PtPdCo2Ni2 [Imm2]; GGA-PBEsol; net moment 0.9 μB/atom
Co3Ni [Pm-3m], at 3 GPa; r²SCAN; net moment 1.6 μB/atom
MnPt [P4/mmm], -0.8% [001] uniaxial strain; r2SCAN+rVV10; net moment 0.0 μB/atom
ZrNiO3 [R-3], biaxial ε_∥ = +1%, (10-10) plane; r2SCAN+rVV10; net moment 0.4 μB/atom
CoCu2I4 [I-42m]; GGA-PBEsol; net moment 0.0 μB/atom
Ni2PdCo [P4/mmm]; r2SCAN+SOC; net moment 1.0 μB/atom
Al6Ga2Fe [P-62m]; r2SCAN+rVV10; net moment 0.0 μB/atom
OsKF6 [R-3]; r2SCANh; net moment 0.4 μB/atom
ZnCoMn2 [P4mm], at 2.5 gigapascals; PBEsol+SOC; net moment 1.6 μB/atom
RuMnYSi2 [I-4m2]; GGA-PBEsol (remark: doubtful: it relaxed to a cell whose proportions differ from the given one's by over 8%); net moment 0.5 μB/atom
ScZrCoZn [P4mm]; r²SCAN; net moment 0.2 μB/atom
NiPd [Pm-3m]; GGA-PBEsol; net moment 0.5 μB/atom
Co2YSi2 [I4/mmm], in the unit cell of YAu2Si2; optB88-vdW; net moment 0.2 μB/atom
ordered CrGeS0.5Te1.5 [R3m]; HSE; net moment 1.0 μB/atom
spinel MgV2O4 [Fd-3m], +3% biaxial strain in the (001) plane; r2SCAN-L (remark: not the ground state); net moment 0.6 μB/atom
TlMoOCl4 [C2], biaxial ε_∥ = +0.75%, (100) plane; rVV10; net moment 0.1 μB/atom
Fe5SiAs [P4/mmm], biaxial ε_∥ = -3%, (001) plane; LDA (VWN); net moment 1.2 μB/atom
VTl2F4 [I4/mmm]; GGA-PBEsol; net moment 0.4 μB/atom
Cr2Ti3Si2C7 [R3m]; HSE; net moment 0.3 μB/atom
Al3Fe2Mn [Cmmm]; GGA-PBEsol; net moment 0.0 μB/atom
BiFe2SbO8 [Immm], +2.4% strain along [100], no Poisson relaxation; HSE; net moment 0.0 μB/atom
Ni4PtCo [P2/m]; rVV10; net moment 0.8 μB/atom
L12 Co3Ti, biaxial ε_∥ = -2.4%, (110) plane; LDA; net moment 0.1 μB/atom
Al3Pd2Co [P4/mmm]; BEEF-vdW; net moment 0.1 μB/atom
AlCuCsF6 [C2], in the unit cell of CsAgAlF6; r2SCAN+rVV10; net moment 0.1 μB/atom
GdKTe2 [R-3m], +1.6% [0001] uniaxial strain; HSE; net moment 1.8 μB/atom
Tl2MnSnSe4 [I-42m]; GGA-PBEsol; net moment 0.0 μB/atom
B2 MnNi; rMS-RPBEl; net moment 2.4 μB/atom
CoAlF5 [Immm]; r²SCAN; net moment 0.4 μB/atom
Ir5Mn [P2/m]; rev-vdW-DF2; net moment 0.3 μB/atom
ReNb2ZrS8 [P3m1], +1.6% (0001) biaxial strain, out-of-plane dimension fixed; v2-sregTM; net moment 0.1 μB/atom
antiperovskite ZnMn3N; HSE; net moment 2.2 μB/atom